Calculated properties

When Ho:ZrO2 in the antipolar Pbca phase, 6.25 cation% Ho, with compensating V_O on 1.56% of O sites (stress-free, one quasi-random Zr30Ho2O63 cell) is calculated with r2SCAN+rVV10, the Q_Bader(Ho), mean is 2.19 e, the Q_Bader(Zr), mean is 2.69 e and the Q_Bader(O), mean is -1.35 e.